According to DFT-r2SCAN, orthorhombic In2TeS (No. 31) (remark: doubtful: it relaxed to a cell whose proportions differ from the given one's by over 8%) has a bulk modulus of 21 GPa.
According to r2SCAN+rVV10, triclinic PbCaCl2I2 (No. 2) has a bulk modulus of 14 GPa.
According to DFT-PBEsol, Ba2AuP (Fm-3m) has a bulk modulus of 44 GPa.
At the MACE-MPA-0 (machine-learned potential) level, orthorhombic InTi3B4 (No. 47) shows a bulk modulus of 186 GPa.
According to PET-OMAD-S+D3(BJ) (machine-learned potential), rhombohedral ZnCd2BeS4 (No. 160) has a bulk modulus of 72 GPa.
At the DFT-r2SCAN level, triclinic PdLaO4 (No. 2) shows a bulk modulus of 98 GPa.
According to DFT-PBEsol, tetragonal PdNi2Ge (No. 123) has a bulk modulus of 207 GPa.
At the DFT (LDA) level, rhombohedral Cd5S4Te (No. 160) shows a bulk modulus of 63 GPa.
At the PET-OMat-S (machine-learned potential) level, tetragonal Zn2Zr3Hf (No. 99) shows a bulk modulus of 95 GPa.
According to DFT-HSE06, orthorhombic Fe4SrBaP2As2 (No. 38) has a bulk modulus of 91 GPa.
At the DFT-PBEsol level, orthorhombic Ni3Na2Se4 (No. 69) shows a bulk modulus of 31 GPa.
According to rVV10, trigonal MoNbSSe3 (No. 156) has a bulk modulus of 49 GPa.
At the DFT-PBEsol level, hexagonal Co3CdGe2 (No. 191) shows a bulk modulus of 159 GPa.
At the DFT-PBEsol level, NbTiMo4 (Cmm2) shows a bulk modulus of 230 GPa.
According to DFT-HSE06, tetragonal GaNiPd (No. 129) has a bulk modulus of 163 GPa.
According to DFT-PBEsol, rhombohedral CdCaSe2 (No. 166) has a bulk modulus of 61 GPa.
According to DFT-HSE06, tetragonal ZnAlCu2Mg8 (No. 89) has a bulk modulus of 51 GPa.
According to SevenNet-0 (machine-learned potential), MnCoB (Ima2) has a bulk modulus of 193 GPa.
At the DFT-PBEsol level, monoclinic Rh2As2SeS (No. 4) shows a bulk modulus of 158 GPa.
At the DFT-PBEsol level, tetragonal GaSc2Mg (No. 123) shows a bulk modulus of 67 GPa.
At the DFT-PBEsol level, monoclinic Ge2P3N (No. 4) shows a bulk modulus of 69 GPa.
According to PET-OMAD-S+D3(BJ) (machine-learned potential), trigonal Zn3MgS3Te (No. 156) has a bulk modulus of 65 GPa.
According to DFT-PBEsol, tetragonal CuBaF4 (No. 127) has a bulk modulus of 60 GPa.
According to DFT-PBEsol, tetragonal Al2In2AsSb3 (No. 115) has a bulk modulus of 51 GPa.